Simulation summary

## solid Fe(C14H8F6) (C14H8F6 has SMILES FC1(F)C(F)(F)C(F)([c-]2cccc2)C1(F)[c-]1cccc1), molecular crystal in the P21/c structure, primitive cell of 4 formula units
rev-vdW-DF2 results
density: 2.037 g cm⁻³
unique-axis lattice constant: 15.553 Å
lowest optical phonon frequency ω<sub>opt</sub>(Γ): 24 cm^-1

## solid Ti(C9H16NO2)2(NEt2)2 (C9H16NO2 has SMILES COCCCN=C(C)C=C(C)[O-]), molecular crystal, space group C2/c, Z = 2 in the primitive cell, hypothetical structure based on the Zr analogue
rev-vdW-DF2 results
density: 1.186 g cm⁻³
unique-axis lattice constant: 9.606 Å